Computed values

We ran DD-PBE0 on HSE06 geometries on carbon incorporated on the aluminum sublattice adjacent to an oxygen interstitial in alpha-Al2O3 (space group R-3c) (charge 0, spin 1/2, about C1 symmetry, nucleus: Al with 6 O at 1.81 to 2.08 Å, 1.88 Å from the atom with the most spin) (remark: this charge is never the stable one; the isotropic part lacks core polarization) and found that its isotropic hyperfine parameter a for ²⁷Al is -17.7 MHz and its axial hyperfine coupling constant b of ²⁷Al with A∥ = a + 2b is 1.10 MHz.

When oxygen incorporated on the nitrogen sublattice adjacent to a nitrogen vacancy in AlN (charge -1, spin 1/2, about Cs symmetry, nucleus: Al with 4 N at 1.86 to 1.90 Å, 5.2 Å from the atom with the most spin, mean of 2 alike) is calculated with PBEsol on HSE06 geometries (remark: the isotropic part lacks core polarization), the isotropic hyperfine parameter a for ²⁷Al is 29.2 MHz and the axial hyperfine coupling constant b of ²⁷Al with A∥ = a + 2b is 1.69 MHz.